First-principles data

formula, theory, remark, D_0 [eV]
gas-phase dissociation Ir(C5Me5)(C2H4) → Ir(C5Me5) + C2H4, PBE0-D3(BJ)//ωB97X-D3(BJ), not checked against measurements; a ground state's spin is unsure, 3.08
gas-phase dissociation ZrEtCl2 → ZrCl2 + C2H5, PBE0-D3(BJ)//ωB97X-D3(BJ), not checked against measurements, 2.94
gas-phase dissociation ZrCpBr → ZrBr + Cp, r2SCAN-D4//ωB97X-D3(BJ), not checked against measurements; a ground state's spin is unsure, 4.76
the gas-phase dissociation AlMe(OEt) → AlMe + OEt, PBE0-D3(BJ)//ωB97X-D3(BJ), not checked against measurements; a structure keeps a stray imaginary mode, 3.29
gas-phase dissociation GeH(OMe)3 → Ge(OMe)3 + H, B2GP-PLYP-D3(BJ)//ωB97X-D3(BJ), not checked against measurements, 3.43
unimolecular decomposition of ZrCl(NH₂)(g) to Zr(NH₂)(g) and Cl(g), r2SCAN-D4//ωB97X-D3(BJ), not checked against measurements; a ground state's spin is unsure, 5.41
the gas-phase dissociation In(SH)3 → In(SH)2 + SH, r2SCAN-D4//ωB97X-D3(BJ), not checked against measurements, 2.94
unimolecular decomposition of AlF₂Br(g) to AlF₂(g) and Br(g), B2GP-PLYP-D3(BJ)//ωB97X-D3(BJ), not checked against measurements, 4.22
the gas-phase dissociation TaH2Cl → TaH2 + Cl, B2GP-PLYP-D3(BJ)//ωB97X-D3(BJ), not checked against measurements; a ground state's spin is unsure, 5.31
gas-phase dissociation BH3(NMe3) → BH3 + NMe3, B2GP-PLYP-D3(BJ)//ωB97X-D3(BJ), not checked against measurements, 1.48
loss of PH₃ from ZrF₄(PH₃) to give ZrF₄ in the gas phase, B2GP-PLYP-D3(BJ)//ωB97X-D3(BJ), not checked against measurements, 0.46
gas-phase dissociation Al(OiPr)3 → Al(OiPr)2 + OiPr, B2GP-PLYP-D3(BJ)//ωB97X-D3(BJ), not checked against measurements, 5.04
gas-phase dissociation ZrCpH → ZrH + Cp, ωB97M-V//ωB97X-D3(BJ), not checked against measurements; a ground state's spin is unsure, 4.73
gas-phase dissociation Ru(EtCp)Et(CO)2 → RuEt(CO)2 + EtCp, r2SCAN-D4//ωB97X-D3(BJ), not checked against measurements, 3.59
gas-phase dissociation SiMe(OEt)3 → SiMe(OEt)2 + OEt, r2SCAN-D4//ωB97X-D3(BJ), not checked against measurements; a structure keeps a stray imaginary mode, 4.87
gas-phase dissociation Rh(NMe2)2 → Rh(NMe2) + NMe2, r2SCAN-D4//ωB97X-D3(BJ), not checked against measurements, 2.74